formula	system	method	remark	increase in IIR per cell, reported as one line of the same peak amplitude [km/mol]
amorphous InGaZnO4 with 6.9 OH per nm²	gain peak (mostly the bend of OH bonded to Ga and In) in the infrared difference spectrum (after less before, reacting groups only, field normal to the surface, 20 cm-1 line width) of the step O-H* + O-AlCl2* → (O)2AlCl* + HCl (earlier: AlCl3 monomer binds at O-H and loses Cl as HCl), 1.2 nm² cell	r²SCAN+rVV10	not checked against measurements; one small patch, and a learned potential made the glass; other bonds also changed, which the equation doesn't show; the product may have lower forms	2.6